La2PdCu3Al4 (space group P-4m2) | r²SCAN | atomic volume 18.9 Å^3/atom
TiIrGa₂ (space group Cmcm) | r²SCAN | average Bader volume per Ti atom 11.1 Å³ | average Bader volume per Ir atom 22.6 Å³ | average Bader volume per Ga atom 14.3 Å³
CuMnFeTe₄ (space group P4₁22) | r²SCAN | elastic stiffness constant C11 82.1 GPa | elastic stiffness constant C12 41.5 GPa | elastic stiffness constant C13 45.1 GPa | elastic stiffness constant C33 78.4 GPa | elastic stiffness constant C44 20.4 GPa | elastic stiffness constant C66 16.2 GPa
TaI₂Cl₂ (space group Immm) | r2SCAN+rVV10 shifted to the HSE06 gap | refractive index in the long-wavelength limit 2.39 | optical permittivity ε_opt 5.73 | refractive index n (λ = 589 nm) 2.63 | Δn(λ → ∞) 0.234 | Δn at 589 nm 0.315 | direct absorption onset at α = 1 μm⁻¹ 2.61 eV
K6TeO6 (space group R-3) | r²SCAN | E above hull 7 meV per atom | E_coh 3.40 eV atom⁻¹ | crystal density 3.30 g/cm3 | heat of formation with spin-orbit effects included -1.517 eV atom⁻¹
ScHf₂Co₃ (space group P-3m1) | r²SCAN | magnetisation μ0M 0.26 T | DOS spin polarization at EF 69 %
Cr₂S₂BrCl (space group Pmm2) | r2SCAN+rVV10 | Vzz(Br) -22.2 ×10²¹ V/m² | Br quadrupolar asymmetry parameter ηQ 0.02 | magnitude of e²qQ/h at the Br site 166 MHz | highest NQR transition frequency for Br 82.8 MHz | Vzz(Cl) -9.99 ×10²¹ V/m² | Cl quadrupolar asymmetry parameter ηQ 0.38
Na₃Er₃TeS₈ (space group R-3m) | HSE (remark: 4f levels left out) | calculated energy gap 2.42 eV